DFT results

Ca2 Cd1 O6 Te1 (space group No. 14) by r2SCAN meta-GGA -> shear modulus G 57.6 GPa, E 151 GPa, Poisson's ratio ν 0.31, ρ_calc 5.40 g/cm³, inverse volume compressibility 133 GPa, universal anisotropy index A^U 0.22
Y8NSe3S4 (space group R-3m) by r2SCAN meta-GGA -> bare Drude plasma energy 3.12 eV, lowest of the three principal unscreened plasma energies 3.04 eV, lowest plasmon energy 17.34 eV, quasi-static Q_LSPR (−ε1/ε2) at 633 nm 0.72, solar absorptance of an opaque sample 44 %, daylight transmission at 10 nm thickness 62 %
Am4Zr3O12 (space group P-1) by r2SCAN meta-GGA -> E_f -3.5 eV/atom
ordered Ba0.5Sr0.5Mg5 (space group No. 47) by r2SCAN meta-GGA -> N_5d(EF) of Ba in states/(eV·Ba atom) 1.35, N_4d(EF) of Sr in states/(eV·Sr atom) 1.07
Ca1 O6 V2 (space group No. 31) by r2SCAN meta-GGA -> avg. Bader charge (Ca) 1.66 e, avg. Bader charge (V) 2.26 e, avg. Bader charge (O) -1.03 e
Ca2 Cl2 Cu1 O2 (space group No. 139) by r²SCAN shifted to the HSE06 gap -> no(589 nm) 2.14, refractive index along the c axis at 589 nm 1.82
Au1 Mg1 Sr2 (space group No. 38) by r2SCAN meta-GGA -> Mg–Au nearest-neighbor distance 2.73 Å, Sr–Mg nearest-neighbor distance 3.40 Å, Sr–Au nearest-neighbor distance 3.46 Å
B2 Pr1 Ru3 (space group No. 191) by r2SCAN meta-GGA -> avg. Bader charge (Pr) 1.47 e, avg. Bader charge (Ru) -0.27 e, avg. Bader charge (B) -0.32 e
In4 Mn1 Se8 Zn1 (space group No. 81) by r²SCAN+rVV10 -> elastic constant C11 49.0 GPa, elastic constant C12 29.9 GPa, elastic constant C13 28.9 GPa, elastic constant C33 52.0 GPa, elastic constant C44 25.8 GPa, elastic constant C66 27.9 GPa
La1 N4 Sr1 Tc1 (space group No. 11) by r²SCAN shifted to the HSE06 gap -> long-wavelength limit of the optical refractive index n∞ 2.48, high-frequency dielectric constant ε∞ 6.17, 589 nm refractive index 2.65, birefringence in the long-wavelength limit 0.152, birefringence Δn at 589 nm 0.181, reciprocal dispersive power 11
Ba2 O6 Pa1 Rb3 (space group No. 12) by HSE06 hybrid DFT -> calculated band gap 4.5 eV
Pd2 S3 Sn1 (space group No. 164) by r2SCAN meta-GGA -> total spin mag. moment incl. SO coupling 0.66 μB per formula unit
VFe14Al (space group Cmmm) by r2SCAN meta-GGA -> DOS(EF) 0.54 per eV per atom
Ba2 Bi4 Ca1 Pd3 (space group No. 115) by r²SCAN+rVV10 -> elastic constant C11 80.3 GPa, elastic constant C12 44.8 GPa, elastic constant C13 48.8 GPa, elastic constant C33 79.4 GPa, elastic constant C44 24.0 GPa, elastic constant C66 23.1 GPa
VIr4Ga3 (space group I4/mmm) by r2SCAN meta-GGA -> bare Drude plasma energy 2.86 eV, lowest of the three principal unscreened plasma energies 2.59 eV, lowest plasmon energy 22.34 eV, solar absorptance of an opaque sample 41 %, daylight transmission at 10 nm thickness 14 %, hyperbolic bandwidth 0.00 eV
Ir1 Ti1 (space group No. 38) by r2SCAN meta-GGA -> average interband ε₂ between 800 and 2500 nm 36